First-principles data

We ran PET-MAD-S 1.6 (machine-learned potential) on TaSbO5 (space group Cmcm, #63) (remark: without LO-TO splitting) and found that its highest Γ-point phonon frequency is 987 1/cm.

We ran PET-OMat-S (machine-learned potential) on a sheet of MgC12 (remark: without LO-TO splitting) and found that its highest Γ-point phonon frequency is 1546 1/cm.

When HfSSe (space group P3m1, #156) (+1.5% (0001) biaxial strain) is calculated with vdW-DF (remark: without LO-TO splitting), the highest Γ-point phonon frequency is 281 1/cm.

When ordered Ca0.5Sr0.5SnO3 (space group P4/mmm, #123) is calculated with PET-OMAD-S (machine-learned potential) (remark: without LO-TO splitting), the highest Γ-point phonon frequency is 802 1/cm.